1. m-HfO₂, substitutional arsenic impurity at the oxygen site (AsO), on the O site with 4 Hf neighbours at a mean 2.20 Å, net spin 0 μB at charge +5 and 1 μB at charge +4, in a metastable form at charge +5: HISS + one-dimensional multiphonon theory with HSE06 coupling (remark: it has rearranged away from the named sites; one charge is never the lowest (negative U); an unsure charge correction; the host also self-traps holes; the repulsion is overstated; such values missed their lab check badly, and real capture can be far faster) direct non-radiative multiphonon capture cross-section for holes at room temperature, defect initially in charge state +4 7.4e-24 cm²
2. beta-Si₃N₄, substitutional rhenium impurity at the silicon site (ReSi), net spin 0 μB at charge -1 and 1 μB at charge -2, in a metastable form at charge -1: HISS + one-dimensional multiphonon theory with HSE06 coupling (remark: one charge is never the lowest (negative U); other routes probably dominate; such values missed their lab check badly, and real capture can be far faster) direct non-radiative multiphonon capture cross-section for holes at room temperature, defect initially in charge state -2 2.4e-22 cm²
3. ZnGaInO₄ in #10, substitutional vanadium impurity at the gallium site, with its cations ordered, net spin 0 μB at charge +2 and 1 μB at charge +1: r²SCAN + one-dimensional multiphonon theory with HSE06 coupling (remark: from an extrapolated curve; other routes probably dominate; such values missed their lab check badly, and real capture can be far faster) direct multiphonon electron capture cross-section at room temperature, charge state +2 1.1e-18 cm²
4. diamond cubic Si in Fd-3m, interstitial C next to interstitial H, net spin 0 μB at charge +1 and 1 μB at charge 0: r²SCAN + one-dimensional multiphonon theory with HSE06 coupling (remark: such values missed their lab check badly, and real capture can be far faster) direct non-radiative multiphonon capture cross-section for holes at room temperature, defect initially in charge state 0 5.6e-16 cm²
5. alpha-quartz SiO₂, interstitial nitrogen atom (Nᵢ), net spin 1 μB at charge 0 and 0 μB at charge -1: r²SCAN + one-dimensional multiphonon theory with HSE06 coupling (remark: depends on where the coupling is taken; such values missed their lab check badly, and real capture can be far faster) direct multiphonon electron capture cross-section at room temperature, charge state 0 1e-15 cm²
6. 4H-SiC in #186, titanium–vacancy complex (TiSi–VC), on the hexagonal site of C and the quasi-cubic site of Si, net spin 1 μB at charge +1 and 0 μB at charge 0: r²SCAN + one-dimensional multiphonon theory with HSE06 coupling (remark: the spin is unsure; a lower electronic state was found; such values missed their lab check badly, and real capture can be far faster) direct non-radiative multiphonon capture cross-section for holes at room temperature, defect initially in charge state 0 4.6e-18 cm²
7. alpha-Al2O3 in R-3c, interstitial Ru, net spin 2 μB at charge 0 and 1 μB at charge -1: HSE06 + one-dimensional multiphonon theory (remark: the spin is unsure; a lower electronic state was found; one charge is never the lowest (negative U); one vibration describes it poorly; from an extrapolated curve; such values missed their lab check badly, and real capture can be far faster) direct multiphonon electron capture cross-section at room temperature, charge state 0 5.3e-24 cm², direct multiphonon electron capture cross-section at 450 K, charge state 0 8.4e-21 cm², direct multiphonon rate coefficient for electron capture at room temperature into the defect with initial charge q = 0 9.9e-17 cm³/s
8. diamond (C), gallium at a substitutional site (GaC), net spin 1 μB at charge 0 and 0 μB at charge -1: r²SCAN + one-dimensional multiphonon theory with HSE06 coupling (remark: the carrier changes its orbital on the way; from an extrapolated curve; other routes probably dominate; such values missed their lab check badly, and real capture can be far faster) direct non-radiative multiphonon capture cross-section for holes at room temperature, defect initially in charge state -1 1.2e-16 cm²
9. wurtzite GaN in #186, interstitial silver atom (Agᵢ), net spin 1 μB at charge +2 and 0 μB at charge +1: HISS + one-dimensional multiphonon theory with HSE06 coupling (remark: such values missed their lab check badly, and real capture can be far faster) direct non-radiative multiphonon capture cross-section for holes at room temperature, defect initially in charge state +1 1.9e-17 cm²
10. Si₂N₂O in #36, nitrogen vacancy (VN), net spin 0 μB at charge +1 and 1 μB at charge 0: HSE06 + one-dimensional multiphonon theory (remark: the same atoms are lower as another defect; from an extrapolated curve; other routes probably dominate; depends on where the coupling is taken; such values missed their lab check badly, and real capture can be far faster) direct multiphonon electron capture cross-section at room temperature, charge state +1 7.5e-22 cm², direct multiphonon electron capture cross-section at 150 K, charge state +1 1.1e-22 cm², direct multiphonon electron capture cross-section at 450 K, charge state +1 6.4e-21 cm², direct multiphonon rate coefficient for electron capture at room temperature into the defect with initial charge q = +1 1.3e-14 cm³/s, activation energy of the electron capture cross-section near 300 K, charge state +1 0.12 eV
11. beta-Ga2O3 in C2/m, interstitial N, net spin 1 μB at charge 0 and 0 μB at charge -1, in a metastable form at charge 0: r²SCAN + one-dimensional multiphonon theory with HSE06 coupling (remark: the carrier changes its orbital on the way; the host also self-traps holes; from an extrapolated curve; other routes probably dominate; near or past the s-wave limit, so it only shows fast capture; such values missed their lab check badly, and real capture can be far faster) direct non-radiative multiphonon capture cross-section for holes at room temperature, defect initially in charge state -1 3.4e-14 cm²
12. ordered Hf₀.₅Zr₀.₅O₂ in #7, oxygen vacancy (VO), on the O site with 2 Hf + 2 Zr neighbours at a mean 2.19 Å, net spin 1 μB at charge -1 and 0 μB at charge -2: DD-r²SCAN + one-dimensional multiphonon theory with HSE06 coupling (remark: such values missed their lab check badly, and real capture can be far faster) direct multiphonon electron capture cross-section at room temperature, charge state -1 2.3e-16 cm²